We ran DFT (PBEsol) on a (10-10) slab of greenockite (CdS) (7.2-Å-thick slab) and found that its calculated smallest direct gap is 1.573 eV. In experiments on bulk CdS (wurtzite, P63mc), the band gap is 2.5 eV.
When the (110) surface of TiTaRuCo (space group P4mm) (6.4 Å film) is calculated with DFT (PBEsol), the density of states within about 0.2 eV of the Fermi level is 0.771 states/eV per atom, the spin polarisation near the Fermi level is 17.33 % and the largest spin moment on one atom is 0.836 μB.
When GeS<sub>2</sub>Sb<sub>2</sub>Te<sub>2</sub> (space group No. 160) is calculated with r2SCAN+rVV10, the volume is 27 Å³/atom.
We ran MACE-MPA-0 (machine-learned potential) on the FeScTa (110) surface (space group No. 69) (4.5-Å-thick slab) and found that its surface energy is 1.7 J/m2.